formula	symmetry	case	functional	result
ordered HgTe0.75S0.25	P-4m2	-	r²SCAN+rVV10	dν/dP of the highest-wavenumber mode 6.3 cm-1/GPa; Grüneisen parameter of the highest-frequency mode 1.38; minimum mode Grüneisen parameter for frequencies at or above 50 cm-1 1.3; bulk modulus B 47 GPa
zinc-blende MgS	-	free carriers (electrons)	r²SCAN+SOC	thermopower at 900 K for a doping level of 1e+18 cm⁻³ -570 μV/K; thermopower at 900 K for a doping level of 1e+19 cm⁻³ -377 μV/K; thermopower at 900 K for a doping level of 1e+20 cm⁻³ -214 μV/K; thermopower at 900 K for a doping level of 1e+21 cm⁻³ -87 μV/K